When tetragonal Rh2NiAl3 [P4/mmm, No. 123] is calculated with SevenNet-l3i5 (machine-learned potential), the V/N is 13.2 Å³/atom.
We ran r²SCAN+D3(BJ) on tetragonal Ba2AuO4 [I4/mmm, No. 139] and found that its DOS near E_F (about ±0.2 eV) is 0.079 states/eV per atom.
We ran MACE-MPA-0 (machine-learned potential) on Al4P2AsSb [P3m1] and found that its V/N is 23.4 Å³/atom.
When a neutral Cs interstitial in CsKIn2Pb2 [P4mm] (24-atom cell) is calculated with DFT-HSE06 (remark: doubtful), the DOS near E_F (about ±0.4 eV) is 0.181 states/eV per atom.
When a Pb dopant on an Y site in M'-yttrium tantalate [P2/c, No. 13] (1 out of 4) is calculated with DFT-HSE06 (remark: doubtful: it includes the strain energy of another functional's geometry), the ΔE_sub is 8.73 eV.
When neutral interstitial O in tetragonal Zr8C4O [P-4m2, No. 115] (vs. pure elements, 26 atoms/cell) is calculated with DFT (LDA) (remark: doubtful: it includes the strain energy of another functional's geometry), the energy of formation is -6.51 eV.
We ran DFT-r2SCAN on a neutral Ba vacancy defect in tetragonal Ba2MgAu4Zn3 [P-4m2, No. 115] (vs. pure elements, 30 atoms/cell) and found that its energy of formation is 3.00 eV.
When monoclinic Mg2Cd4Se2S3Te [Cm, No. 8] is calculated with DFT-PBEsol, the directionally averaged hole effective mass (harmonic mean) is 0.374 mₑ and the energy relative to the composition-weighted average of Mg2Cd4Se5Te and Mg2Cd4S5Te in their Cm forms is -2.427 meV/atom.